Calculated properties

| crystal | symmetry | system | theory | theoretical energy gap [eV] |
|---|---|---|---|---|
| TaNb2VS10 | #6 | - | B1WC | 1.61 |
| TiBrCl | Cm | - | DD-r2SCANH | 1.22 |
| IrPt3Ni3 | #148 | - | GGA-PBEsol | 0.00 |
| CdZn4SSe4 | #119 | - | GGA-PBEsol | 1.08 |
| ZrV2Ga4 | #139 | - | HSE12s | 0.00 |
| Y5Ir4Ni | P4/mmm | (110) surface, 9.4 Å film | HSE | 0.00 |
| LiZr2N3 | P-3m1 | - | SCAN | 2.13 |
| Li2ZrF6 | P-31m | (11-20) surface, 5.0 Å film | r²SCAN | 7.08 |
| CsCrSe2 | R-3m | - | HISS | 1.95 |
| Fe3Al2B2 | #65 | (110) face, 11.4 Å film | HSE | 0.00 |
| cesium hydrosulfide (CsHS) | #87 | (101) face, 12.0 Å film | AM05 | 3.50 |
| SnBiSe | #156 | - | mTASK | 0.47 |
| CsKC2 | #62 | (010) face, 8.8 Å film | SG4 | 2.40 |
| PtIn2 | #140 | (101) face, 10.6 Å film | HSEsol+SOC | 0.00 |
| In2AlAs3 | C2 | - | HSE12 | 1.37 |
| Na6AsBi | #187 | (11-20) face, 5.2 Å film | r²SCAN | 0.52 |